First-principles data

bilayer of HfSSe (S-Hf-Se from the bottom) on HfSSe (Se-Hf-S from the bottom) in AcB BaC stacking, sites lettered from the bottom, anions in capitals | rev-vdW-DF2 (remark: not checked against measurements; sensitive to the choice of valence shells) | relative energy with respect to AcB CbA stacking: 48.57 meV per unit cell | interlayer distance between facing atomic planes: 3.491 angstrom